Formula  Functional  Remark  Result
single molybdenum adatom on Cu(111) whose surface layer is a quarter Ta  transition-state theory on PBEsol  not checked against measurements; the adatom is metastable, as it's lower once it enters or rearranges the surface; the adatom is partly embedded, or the surface buckles under it; functionals disagree on its spin; the added element's arrangement is assumed; the prefactor is assumed, and may be tenfold off  rate per path of exchange with a surface atom (25 °C) 5000 s⁻¹; rate per path of exchange with a surface atom (100 °C) 420000 s⁻¹; rate per path of exchange with a surface atom (250 °C) 7.2e+07 s⁻¹; rate per path of exchange with a surface atom (400 °C) 1.3e+09 s⁻¹
a single Ni adatom on Ni(100)  transition-state theory on r²SCAN+rVV10 with RPBE's prefactor  this method missed its lab check on barriers; the prefactor is assumed, and may be tenfold off  rate per path of exchange with a surface atom (25 °C) 3.9e-08 s⁻¹; rate per path of exchange with a surface atom (100 °C) 0.00040 s⁻¹; rate per path of exchange with a surface atom (250 °C) 15 s⁻¹; rate per path of exchange with a surface atom (400 °C) 5100 s⁻¹
a single Ru adatom on Ta(110) with Ga in a quarter of its top layer  transition-state theory on PBEsol with r²SCAN+rVV10's prefactor  not checked against measurements; the added element's arrangement is assumed; the prefactor is assumed, and may be tenfold off  rate per path of exchange with a surface atom (25 °C) 0.043 s⁻¹; rate per path of exchange with a surface atom (100 °C) 27 s⁻¹; rate per path of exchange with a surface atom (250 °C) 42000 s⁻¹; rate per path of exchange with a surface atom (400 °C) 2.4e+06 s⁻¹
a single W adatom on one layer of pseudomorphic Pt on Ru(0001)  transition-state theory on PBEsol  not checked against measurements; the added element's arrangement is assumed; the prefactor is assumed, and may be tenfold off  rate per path of exchange with a surface atom (25 °C) 5.8e-09 s⁻¹; rate per path of exchange with a surface atom (100 °C) 0.00012 s⁻¹; rate per path of exchange with a surface atom (250 °C) 11 s⁻¹; rate per path of exchange with a surface atom (400 °C) 6800 s⁻¹
Ir adatom (single) on Ir(111), top layer Ir_3Ge in composition  transition-state theory on r²SCAN+rVV10  not checked against measurements; the adatom is metastable, as it's lower once it enters or rearranges the surface; the adatom is partly embedded, or the surface buckles under it; the added element's arrangement is assumed; the prefactor is assumed, and may be tenfold off  rate per path of exchange with a surface atom (25 °C) 2.7e+10 s⁻¹; rate per path of exchange with a surface atom (100 °C) 7.3e+10 s⁻¹
single copper adatom on Mo(110) whose surface layer is a quarter Co  transition-state theory on RPBE with PBEsol's prefactor  not checked against measurements; the added element's arrangement is assumed; the prefactor is assumed, and may be tenfold off  rate per path of exchange with a surface atom (25 °C) 1.6e-09 s⁻¹; rate per path of exchange with a surface atom (100 °C) 3e-05 s⁻¹; rate per path of exchange with a surface atom (250 °C) 2.2 s⁻¹; rate per path of exchange with a surface atom (400 °C) 1100 s⁻¹
one adsorbed Cu atom on an Al(110) substrate  transition-state theory on r²SCAN+rVV10  this method missed its lab check on barriers; the adatom is metastable, as it's lower once it enters or rearranges the surface; the prefactor is assumed, and may be tenfold off  rate per path of exchange with a surface atom (25 °C) 16000 s⁻¹; rate per path of exchange with a surface atom (100 °C) 760000 s⁻¹; rate per path of exchange with a surface atom (250 °C) 6.3e+07 s⁻¹; rate per path of exchange with a surface atom (400 °C) 7.2e+08 s⁻¹
a single Ru adatom on two layers of pseudomorphic Cu on Rh(111)  transition-state theory on PBEsol  not checked against measurements; the added element's arrangement is assumed; the prefactor is assumed, and may be tenfold off  rate per path of exchange with a surface atom (25 °C) 7.4e+08 s⁻¹; rate per path of exchange with a surface atom (100 °C) 5.7e+09 s⁻¹; rate per path of exchange with a surface atom (250 °C) 6.3e+10 s⁻¹; rate per path of exchange with a surface atom (400 °C) 2.6e+11 s⁻¹